Simulation summary

Compound, Symmetry, Case, Functional, Remark, Result
Fe13Ge2, C2/m, (11-2) surface, r²SCAN, -, surface energy 2.32 J/m²
Y3Bi2Te, Immm, -, r²SCAN, -, formation energy -1.29 eV per atom
TbAl2Si2, P-3m1, (0001) facet, r2SCAN+rVV10, -, surface energy 1.04 J/m²
Ta4GaC2, Cmcm, -, "Eliashberg theory (on r2SCAN's linear response, with PBEsol's spin-orbit correction)", -, "Sommerfeld coefficient γ in r2SCAN, with any correction for spin-orbit coupling 6.76 mJ/(mol K²); superconducting temperature by anisotropic Eliashberg theory in r2SCAN, with any correction for spin-orbit coupling 0.2 K; electron-phonon coupling λ 0.37; superconducting temperature by isotropic Eliashberg theory 0.2 K; London penetration depth without defects in r2SCAN, with any correction for spin-orbit coupling 76 nm; coherence length without defects in r2SCAN, with any correction for spin-orbit coupling 2602 nm"
MgMnPF, P4/nmm, (102) surface, r²SCAN, perhaps lowered by a distortion, surface energy 0.65 J/m²
Zr4NbZn3, P4/mmm, -, r²SCAN, -, volume 18.9 Å³ per atom
Sr4MgIn3, Im-3m, start: r²SCAN, G₀W₀@r2SCAN, -, lifetime of electrons at 2 eV by G0W0 6.6 fs; inelastic mean free path of electrons at 2 eV by G0W0 2.8 nm; lifetime of holes at 2 eV by G0W0 2.2 fs; inelastic mean free path of holes at 2 eV by G0W0 1.3 nm; inelastic mean free path of electrons at 5 eV by G0W0 0.8 nm
Ti3Al2O, P4132, -, "r2SCAN, quasi-harmonic to first order", -, mean linear thermal expansion at 300 K by r2SCAN 8.8 10⁻⁶/K; mean linear thermal expansion from 300 to 1000 K by r2SCAN 10.1 10⁻⁶/K; mean Grüneisen parameter at 300 K by r2SCAN 1.57; thermal pressure coefficient at 300 K by r2SCAN 4.06 MPa/K
Ca3AlAs3, Pnma, -, r²SCAN, -, lattice thermal conductivity along a at 300 K by the Boltzmann equation in r2SCAN 1.79 W/(m K); lattice thermal conductivity along b at 300 K by the Boltzmann equation in r2SCAN 3.68 W/(m K); lattice thermal conductivity along c at 300 K by the Boltzmann equation in r2SCAN 1.52 W/(m K); free path beyond which half of the heat is carried at 300 K by the Boltzmann equation in r2SCAN 16.4 nm; mean lattice thermal conductivity with one isotope of each element at 300 K by the Boltzmann equation in r2SCAN 2.35 W/(m K); share of the heat-carrying phonons' scattering that is by four-phonon collisions at 300 K by the Boltzmann equation in r2SCAN 6.7 %
TlY5Te5, Cm, temperature: 300, r²SCAN, "without scattering by electrons; metallic, and in good metals electrons carry most of the heat; the lattice part leaves out scattering by electrons, so may be too high", lattice thermal conductivity in r2SCAN at 300 K in the best direction 4.32 W/(m K); mean lattice thermal conductivity with one isotope of each element at 300 K by the Boltzmann equation in r2SCAN 3.53 W/(m K); lattice thermal conductivity along a at 300 K by the Boltzmann equation in r2SCAN 3.32 W/(m K); lattice thermal conductivity along b at 300 K by the Boltzmann equation in r2SCAN 4.32 W/(m K); lattice thermal conductivity along c at 300 K by the Boltzmann equation in r2SCAN 3.26 W/(m K)
Sr3P4, Fdd2, -, "AMSET without the carriers' screening of phonons (r2SCAN's bands fitted to HSE06's, with spin-orbit coupling)", -, mobility of holes at 600 K by AMSET 3 cm²/(V s); peak power factor with holes at 600 K by AMSET 8.5 μW/(cm K²); Seebeck coefficient with 10¹⁹ holes per cm³ at 600 K by AMSET 543 μV/K; peak figure of merit with holes at 600 K for an assumed lattice 0.44; mobility of holes at 600 K by AMSET along the second-best axis 3 cm²/(V s); rate at which polar phonons scatter holes in the pure crystal at 600 K 269.6 per ps
Zr5Zn4, P63/mcm, -, r²SCAN, -, width of the hyperbolic range of photon energy 0.00 eV; chroma C* 6; lightness L* 76.8; redness a* 2; yellowness b* 6; least plasma energy over polarisations 2.00 eV
ZnScGaO4, R3m, (11-20) facet, r2SCAN+rVV10, -, surface energy 1.46 J/m²
LaTi2O5, Pmmn, -, r²SCAN, -, density 4.84 g/cm³; energy above competing phases 62 meV/atom; cohesive energy 6.87 eV/atom
Al2TeSe4, I4/m, -, strained cells' stresses (r2SCAN+rVV10), -, "longitudinal modulus, as AMSET was given it 60 GPa"
Ba4In2Te2S5, P4/mbm, (211) facet, r2SCAN+rVV10, -, surface energy 0.66 J/m²